{"compound": "TlGa3O4Cl4", "space_group": "Fmm2", "method": "HSE06+D3(BJ)", "calculated band gap [eV]": 3.86}
{"compound": "GeNb3C3Sn", "space_group": "Pmm2", "system": "ε_biax = +1.5% in the (001) plane", "method": "rVV10", "remark": "without LO-TO splitting", "highest zone-center phonon frequency [cm-1]": 611}
{"compound": "AuCoO2", "space_group": "R-3m", "method": "HSE06", "calculated smallest direct gap [eV]": 2.436}
{"compound": "Li2Lu2STe3", "space_group": "C2", "method": "MACE-MPA-0 (machine-learned potential)", "shear modulus (Hill average) [GPa]": 6.09, "Young's modulus (Hill average) [GPa]": 16.65, "Poisson's ratio (Hill average)": 0.366, "longitudinal speed of sound in a polycrystal [km/s]": 2.422, "transverse speed of sound in a polycrystal [km/s]": 1.114, "elastic Debye temperature [K]": 116.6}
{"compound": "InGaAlN3", "space_group": "P3m1", "method": "PBEsol", "shear modulus (Hill average) [GPa]": 81.88, "Young's modulus (Hill average) [GPa]": 211.5, "elastic constant C11 [GPa]": 295.6, "elastic constant C12 [GPa]": 105.1, "elastic constant C13 [GPa]": 89.40}
{"compound": "ordered Sc0.5In0.25Al0.25N", "space_group": "R-3m", "system": "+1.5% (0001) biaxial strain, out-of-plane dimension fixed", "method": "rMS-RPBEl", "energy relative to the unstrained cell [meV/atom]": 7.095, "mean in-plane stress, positive in tension [GPa]": 7.192}
{"compound": "LiSrP", "space_group": "P4/nmm", "method": "PET-OMat-S (machine-learned potential)", "lowest optical phonon at the zone centre (negative if imaginary) [cm⁻¹]": 99.06, "mean lattice thermal conductivity at 300 K [W/(m K)]": 3.395, "lattice thermal conductivity across the c axis at 300 K [W/(m K)]": 3.726, "lattice thermal conductivity along the c axis at 300 K [W/(m K)]": 2.733, "mean lattice thermal conductivity at 300 K with a single isotope of each element [W/(m K)]": 3.442}
{"compound": "Ta2ZrCN2", "space_group": "P3m1", "method": "PBEsol", "volume [Å³/atom]": 11.1}
{"compound": "Zn4Hg2Se4TeS", "space_group": "Cm", "method": "Stillinger-Weber (force field)", "remark": "without LO-TO splitting", "highest zone-center phonon frequency [cm-1]": 411}
{"compound": "LaYCu2S4", "space_group": "P-3m1", "method": "BLYP", "volume [Å³/atom]": 29.3}
{"compound": "Co3Ge2", "space_group": "R-3m", "method": "HSE06", "remark": "doubtful: it relaxed to a cell whose proportions differ from the given one's by over 8%", "volume [Å³/atom]": 14.3}
{"compound": "ordered Sc0.5Ga0.5N", "space_group": "R-3m", "system": "+1.6% uniaxial deformation along [11-20]", "method": "PBEsol on HSE06 bands+SOC", "remark": "doubtful: the k-mesh, or the interpolation on it, may be too coarse", "electron mobility at 300 K (mean over directions) [cm²/(V s)]": 218.1, "electron mobility at 300 K (along the stress) [cm²/(V s)]": 208.8, "electron mobility at 300 K (across the stress, on average) [cm²/(V s)]": 222.8, "hole mobility at 300 K (mean over directions) [cm²/(V s)]": 89.89, "hole mobility at 300 K (along the stress) [cm²/(V s)]": 37.12, "hole mobility at 300 K (across the stress, on average) [cm²/(V s)]": 116.3}